Crystal & Space group & Case & Functional & Remark & Result & lab value \\
\hline
h-MgO & P6$_{3}$/mmc & at 12 GPa & DFT (LDA) & - & lowest optical phonon at the zone centre (negative if imaginary) 302.7 cm⁻¹ & - \\
W$_{2}$MoReSe$_{8}$ & Pm & - & PBE+D3(BJ) & - & formation energy -0.45 eV/atom & - \\
Ga3AlP3As & Cm & +1.5% biaxial strain in the (001) plane & DFT-PBE & - & longest distance from P to its first shell of neighbours 2.421 Å; strain normal to the (001) plane -1.020 % & - \\
hexagonal LaCl3 & P63/m & at 4 GPa & PET-OMAD-S (machine-learned potential) & - & volume 24.3 Å³/atom & - \\
TiO$_{2}$ & P3$_{1}$21 & +1% uniaxial strain along [11-20] & mBJ & doubtful & hole mass (harmonic mean over directions) 2.333 m_e & unstrained TiO2 (anatase, I41/amd): hole mass 0.8 m_e (298 K) \\
ordered Ba$_{0.5}$Sr$_{0.5}$TiO$_{3}$ & Pm & +0.8% biaxial strain in the (100) plane & DFT-PBEsol & - & longest distance from Sr to its first shell of neighbours 2.827 Å; strain normal to the (100) plane -0.841 % & - \\
ZrSSe & P3m1 & - & PBE+D3(BJ) & - & formation energy -1.51 eV/atom & - \\
Fe2PtNi & P2/m & - & DFT-PBE & - & shortest distance from Fe to its first shell of neighbours 2.600 Å; longest distance from Fe to its first shell of neighbours 2.663 Å & - \\
ordered ZnS$_{0.5}$Se$_{0.5}$ & P$\bar{4}$m2 & +2.4% uniaxial strain along [001] & GW (G₀W₀@PBE) & - & calculated band gap 2.35 eV & - \\
BiCl$_{3}$ & - & free-standing 2D crystal & rSCAN & - & calculated band gap 3.84 eV & - \\
BaCd2PAs & P4mm & - & PET-OMat-S+D3(BJ) (machine-learned potential) & - & lowest optical phonon at the zone centre (negative if imaginary) 54.07 cm⁻¹ & - \\
CdMgPF & P$\bar{6}$m2 & - & DFT (LDA) & - & mean electron effective mass 0.21 m_e & - \\